| formula | symmetry | case | method | result |
|---|---|---|---|---|
| ZrNiAl | P-62m | (11-21) surface | DFT (r2SCAN) | r²SCAN adsorption energy of H -1.15 eV; r2SCAN Ead(CH3) -0.36 eV; r2SCAN adsorption energy of H relative to that of CH3 -0.79 eV |
| CdAlSbSe | R3m | - | HSE06+D3 | calculated energy band gap 1.36 eV |
| Ca5Au4 | P21/c | (102) surface plane | DFT (r2SCAN) | E_vac − EF 2.91 eV |
| SrPd5Se | P4/mmm | - | DFT (r2SCAN) | magnetic moment per atom 0.00 μB/atom |